Calculated properties

transfer of one hydrogen atom from Si2H6* to the surface, leaving SiH3SiH2*, on CoSi(100) (Co/Si-terminated, 3.4 preadsorbed CH2CHCH2/nm²), 1.17 nm² of surface per periodic cell by rev-vdW-DF2 (remark: this method missed its lab check on clean surfaces' barriers; the layer rearranges into a higher form than its reference, and a lower one may exist; an adsorbed state may be short-lived; it may split as it lands) => activation barrier relative to the adsorbed reactant 0.09 eV
amorphous SiO2 with 4.1 F/nm², etch step (*O)SiF3 + Cl2(g) → *OCl + SiClF3(g) (Cl2 breaking the last Si-O back bond; once the site has reacted with 2 HF), starting geometry around one Si atom: Si-F bonds of 1.56, 1.57 and 1.57 Å, Si-O bond of 1.60 Å, in a cell of 1.45 nm² by ωB97M-V//r2SCAN+rVV10 with a CCSD(T) cluster correction (remark: not checked against measurements; one patch of a glass that a learned potential made; one site of one small amorphous model; the surface is metastable, as it has a lower form) => binding energy of the reactant on the surface before reaction (negative if bound) -0.23 eV, reaction energy from the separated reactants to the separated products 1.87 eV, energy of reaction from the isolated reactants to the adsorbed products, without desorption 1.59 eV
a-InGaO (In:Ga = 2:1), Ga atom (with a share of the trapped electrons; neighbours O at 1.93, 1.93, 2.01 and 2.05 Å; nearest metal In at 2.86 Å; 1.86 Å from the defect) at an O vacancy (charge 0; the missing O was bonded to 1 In and 2 Ga; nearest metals In at 1.5 Å, Ga at 1.9 Å, In at 3.2 Å, Ga at 3.2 Å and Ga at 3.4 Å) by r2SCAN (remark: not checked against measurements; a learned potential made the glass; includes a lasting rearrangement of the glass; with the core hole its sign may differ) => Ga 1s BE shift (initial state only) vs. mean Ga BE of the defect-free film 0.13 eV, initial-state contribution to the Ga 1s binding energy shift, referenced to the same atom with no defect present 0.09 eV
anion-site Se-doped P21/c monoclinic HfO2 at 6.25% of anion sites, unstrained Hf32O60Se4 supercell by r2SCAN+rVV10 => mean Born charge of hafnium 5.20 e, mean Born charge of oxygen -2.65 e, mean Born charge of selenium -1.85 e
anatase (TiO2), Al_Ti–Y_Ti pair, charge -2, atom: Y with 6 O at 2.10 to 2.25 Å, part of the defect by r2SCAN ΔSCF (remark: such values missed their lab check, which had only other elements) => Y 3d core-level binding energy shift relative to substitutional Y on the Ti site in charge state -1 -0.03 eV, initial-state component of the Y 3d XPS chemical shift, referenced to yttrium substituting for titanium in the -1 charge state -0.04 eV, final-state contribution to the Y 3d core-level shift relative to Y on the Ti site in charge state -1 0.01 eV
C2H5 adsorbate on Al-terminated Al3Ti(110) bearing 10.7 C atoms nm⁻², 1.4 nm² of surface per periodic cell by rev-vdW-DF2 (remark: the surface itself rearranges; the layer rearranges into a lower form than its reference; the layer has a lower arrangement that the search missed; may include a further rebuilding of the surface) => adsorption-induced work function change 0.12 eV, highest harmonic wavenumber of the adsorbate 2979 cm⁻¹
amorphous In-Ga-Zn-O (In:Ga:Zn = 5:1:3), O atom (bonded to 3 In and 1 Zn; 2.53 Å from the defect) at an O vacancy (charge 0; the missing O was bonded to 3 In and 1 Zn; nearest metals Zn at 1.7 Å, In at 2.0 Å, In at 2.2 Å, In at 2.8 Å and Zn at 3.0 Å) by r2SCAN (remark: such values missed their lab check; a learned potential made the glass; it may ionize in a larger cell) => ¹⁷O quadrupolar coupling constant C_Q -2.65 MHz, EFG asymmetry parameter η 0.71
monoclinic ZrO2 in P21/c, N_O–Si_Zr pair, charge 0, spin 1/2, on the O site with 4 Zr at a mean 2.21 Å, about C1 symmetry, nucleus: O with 1 Si at 1.65 Å and 2 Zr at 2.09 to 2.19 Å, 2.66 Å from the atom with the most spin by HSE06 (remark: this charge is never the stable one) => ¹⁷O HFC principal value A_ii (lowest in magnitude) -3.11 MHz, ¹⁷O principal hyperfine coupling constant (middle by magnitude) -3.18 MHz, ¹⁷O principal hyperfine coupling constant (largest in magnitude) -13.9 MHz, core spin-polarisation contribution to A_iso(¹⁷O) 2.63 MHz